Calculations on SiMe3(NMe2) adsorbed on amorphous Si3N4 with 4.3 F and 4.3 NH per nm² (molecular adsorption, coverage 0.86 nm⁻²) with HSE06-D3//r2SCAN+rVV10 (remark: not checked against measurements; one small patch, and a learned potential made the glass; the surface is metastable, as it has a lower form) yield an adsorption energy (negative if bound) of -0.85 eV.

Calculations on Ta(NMe2)5 adsorbed on bare wurtzite ZnO(10-10) (molecular adsorption, coverage 0.54 nm⁻²) with rev-vdW-DF2//r2SCAN+rVV10 (remark: not checked against measurements) yield an adsorption energy (negative if bound) of -1.84 eV.

Calculations on NH3(ads) on NH-precovered Ru(10-15) with a NH areal density of 8.9 × 10^14 cm⁻² (1.35 nm² surface supercell) with rev-vdW-DF2 (remark: this method missed its lab check on clean surfaces) yield an adsorption energy (negative if bound) of -0.88 eV and a change in adsorption energy from the clean surface (positive if weaker) of 0.46 eV.

Calculations on SiH2I2 adsorbed on Si-terminated C54-TiSi2(111) precovered with 10.3 Cl per nm² (1.36 nm² cell) with optB88-vdW//rev-vdW-DF2 (remark: the same calculation in rev-vdW-DF2 missed its lab check on clean surfaces; the surface itself rearranges; the layer rearranges into a lower form than its reference; the layer has a lower arrangement that the search missed; may include a further rebuilding of the surface) yield an adsorption energy (negative if bound) of -0.68 eV.